Calculated properties

cubic yttria (Ia-3), O-O pair (O_i–O_i), charge -1, spin 1/2, about C1 symmetry, nucleus: Y with 7 O at 2.26 to 2.36 Å, 2.26 Å from the atom with the most spin; PBEsol on HSE06 geometries (remark: this charge is never the stable one; the isotropic part lacks core polarization); isotropic ⁸⁹Y hyperfine coupling a 6.22 MHz; axial ⁸⁹Y hyperfine coupling b (A∥ = a + 2b) -0.62 MHz